compound & case & theory & remark & longest Ti–F bond in the adsorbed species [angstrom] \\
\hline
TiF$_{4}$ adsorbate on the Si termination of TiSi$_{2}$(111) (C54 structure) with an existing iodine adlayer of 5.9 atoms nm⁻² & 1.36 nm² surface supercell & rev-vdW-DF2 & the layer has a lower arrangement that the search missed & 1.77 \\